First-principles data

We ran r2SCAN on an O atom (bonded to 4 In; 3.08 Å from the defect) at interstitial H (charge -1; as H on metal; nearest metals Zn at 1.8 Å, In at 1.9 Å, Zn at 2.5 Å, In at 2.7 Å and Ga at 3.3 Å) in amorphous oxide with a metal composition of In:Ga:Zn = 3:1:2 (remark: such values missed their lab check; a learned potential made the glass; usually not the lowest form at this charge; includes a lasting rearrangement of the glass; the sign means little, as η is near 1) and found that its ¹⁷O QCC (C_Q) is 2.62 MHz and its EFG tensor asymmetry is 0.94.
When an O atom (bonded to 2 In and 1 Ga; 3.50 Å from the defect) at interstitial H (charge -1; as a hydroxyl; nearest metals Ga at 2.4 Å, Ga at 2.4 Å, Zn at 2.6 Å, Zn at 3.1 Å and Zn at 3.1 Å) in non-crystalline InGaZnO₄ is calculated with LAK on r²SCAN geometries (remark: such values missed their lab check; a learned potential made the glass; metals trap two of the electrons, and in HSE06 such forms are almost never as stable as charge +1; includes a lasting rearrangement of the glass), the ¹⁷O QCC (C_Q) is 4.74 MHz.
When an O atom (bonded to 1 In and 2 Ga; 2.85 Å from the defect) at interstitial H (charge +1; as a hydroxyl; nearest metals Ga at 2.3 Å, Zn at 2.4 Å, Ga at 2.7 Å, Zn at 2.9 Å and Ga at 3.6 Å) in amorphous oxide with a metal composition of In:Ga:Zn = 1:1:2 is calculated with LAK on r²SCAN geometries (remark: such values missed their lab check; a learned potential made the glass), the ¹⁷O QCC (C_Q) is 5.59 MHz.
When an O atom (bonded to 1 In, 1 Ga and 2 Zn; 2.78 Å from the defect) at an O vacancy (charge 0; the missing O was bonded to 2 In, 1 Ga and 1 Zn; nearest metals Ga at 1.7 Å, Zn at 1.7 Å, In at 2.5 Å, In at 3.0 Å and Ga at 3.5 Å) in amorphous oxide with a metal composition of In:Ga:Zn = 5:1:3 is calculated with r2SCAN (remark: such values missed their lab check; a learned potential made the glass), the ¹⁷O QCC (C_Q) is -2.84 MHz and the EFG tensor asymmetry is 0.42.
When an O atom (bonded to 3 Ga at 1.84 to 2.04 Å) in amorphous oxide with a metal composition of In:Ga:Zn = 1:4:1 (quenched sample no. 1, free of defects) is calculated with LAK on r²SCAN geometries (remark: such values missed their lab check; a learned potential made the glass), the ¹⁷O QCC (C_Q) is 6.15 MHz.
We ran HSE06 on r²SCAN geometries on an O atom (bonded to 2 In and 1 Ga at 1.83 to 2.12 Å) in amorphous oxide with a metal composition of In:Ga:Zn = 2:2:1 (quenched sample no. 3, free of defects) (remark: such values missed their lab check; a learned potential made the glass) and found that its ¹⁷O QCC (C_Q) is 4.19 MHz.
We ran HSE06 on r²SCAN geometries on an O atom (bonded to 2 In and 2 Ga; 2.94 Å from the defect) at an O vacancy holding two H (charge 0; as two H on metals; the missing O was bonded to 3 In and 1 Zn; nearest metals Zn at 2.1 Å, In at 2.2 Å, In at 2.3 Å, In at 2.5 Å and Zn at 3.1 Å) in amorphous oxide with a metal composition of In:Ga:Zn = 4:2:3 (remark: such values missed their lab check; a learned potential made the glass) and found that its ¹⁷O QCC (C_Q) is 3.85 MHz.
We ran r2SCAN on an O atom (bonded to 3 In and 1 Zn; 3.10 Å from the defect) at interstitial H (charge -1; as H on metal; nearest metals Zn at 1.6 Å, In at 1.9 Å, In at 2.9 Å, Zn at 3.1 Å and In at 3.5 Å) in amorphous In-Zn oxide (In:Zn = 5:1) (remark: such values missed their lab check; a learned potential made the glass; usually not the lowest form at this charge) and found that its ¹⁷O QCC (C_Q) is 1.31 MHz and its EFG tensor asymmetry is 0.82.
When an O atom (neighbours Zn at 1.89 Å (which has 3 O), Zn at 2.00 Å (4 O), In at 2.11 Å (5 O), In at 2.26 Å (6 O); 2.7 Å from the defect) at an O vacancy holding one H (charge +1; as H on metal; the missing O was bonded to 2 In and 2 Zn; nearest metals Zn at 2.0 Å, In at 2.2 Å, In at 2.2 Å, Zn at 2.5 Å and Zn at 3.5 Å) in amorphous oxide with a metal composition of In:Ga:Zn = 2:1:1 is calculated with LAK on r²SCAN geometries (remark: such values missed their lab check; a learned potential made the glass), the ¹⁷O QCC (C_Q) is 1.97 MHz and the EFG tensor asymmetry is 0.56.
When an O atom (bonded to 1 In, 1 Ga and 1 Zn at 1.84 to 2.14 Å) in amorphous oxide with a metal composition of In:Ga:Zn = 1:2:1 (quenched sample no. 2, free of defects) is calculated with LAK on r²SCAN geometries (remark: such values missed their lab check; a learned potential made the glass), the ¹⁷O QCC (C_Q) is 4.54 MHz.
When an O atom (bonded to 3 In and 1 Ga at 1.82 to 2.31 Å) in amorphous oxide with a metal composition of In:Ga:Zn = 2:1:2 (quenched sample no. 3, free of defects) is calculated with r2SCAN (remark: such values missed their lab check; a learned potential made the glass), the ¹⁷O QCC (C_Q) is -2.33 MHz and the EFG tensor asymmetry is 0.83.
We ran r²SCAN with semicore states on an O atom (bonded to 1 In and 2 Ga at 1.85 to 2.23 Å) in amorphous oxide with a metal composition of In:Ga:Zn = 1:3:2 (quenched sample no. 2, free of defects) (remark: such values missed their lab check; a learned potential made the glass) and found that its ¹⁷O QCC (C_Q) is 4.85 MHz.
We ran r²SCAN with semicore states on an O atom (bonded to 3 Ga at 1.83 to 2.05 Å) (the lower in coupling of 2 such) in a-InGaO (In:Ga = 1:1) (quenched sample no. 3, free of defects) (remark: such values missed their lab check; a learned potential made the glass) and found that its ¹⁷O QCC (C_Q) is 4.77 MHz.
We ran LAK on r²SCAN geometries on an O atom (bonded to 2 In, 1 Ga and 1 Zn; 3.73 Å from the defect) at an O vacancy (charge 0; the missing O was bonded to 4 In; nearest metals In at 1.7 Å, In at 1.9 Å, In at 2.4 Å, In at 2.7 Å and In at 3.5 Å) in amorphous oxide with a metal composition of In:Ga:Zn = 4:1:1 (remark: such values missed their lab check; a learned potential made the glass) and found that its ¹⁷O QCC (C_Q) is -1.25 MHz.
We ran HSE06 on r²SCAN geometries on an O atom (bonded to 2 In and 1 Ga at 1.85 to 2.25 Å) in a-InGaO (In:Ga = 2:1) (quenched sample no. 1, free of defects) (remark: such values missed their lab check; a learned potential made the glass) and found that its ¹⁷O QCC (C_Q) is -2.53 MHz.